Simulation summary

ωB97M-V/SMD//B3LYP-D4 gives the aqueous cleavage of the Si-O bond of Si(OSiH3)2F-OSiH3 (a cluster model of SiO2) by two HF (3 further explicit waters, etchant at 1 mol/L, its parts already together, associative path) (remark: this method missed its lab check) a Gibbs free energy barrier at 25 °C (largest rise from the reactants or any preceding minimum) of 57.7 kJ mol⁻¹ and a decadic logarithm of the Eyring–Polanyi rate per bond in s⁻¹ at 25 °C with the pre-formed etchant complex at 1 mol dm⁻³ of 2.7.

r2SCAN predicts that an O atom (neighbours Ga at 1.94 Å (which has 5 O), In at 2.20 Å (5 O), In at 2.23 Å (6 O); H at 1.81 Å; 1.81 Å from the defect) with the most spin in its sphere at an O vacancy holding two H (charge +1; as two H on metals; the missing O was bonded to 1 In and 2 Ga; nearest metals Ga at 1.8 Å, In at 2.4 Å, In at 3.1 Å, Ga at 3.3 Å and Ga at 3.4 Å) in non-crystalline In-Ga oxide of metal composition In:Ga = 1:2 (remark: a learned potential made the glass; this form is never the stable one in HSE06) has a ¹⁷O isotropic hfcc of -113 MHz, a ¹⁷O hyperfine principal value (smallest in magnitude) of -47.0 MHz, an oxygen-17 principal hyperfine parameter A of intermediate magnitude of -49.0 MHz and a ¹⁷O hyperfine principal value (largest in magnitude) of -244 MHz.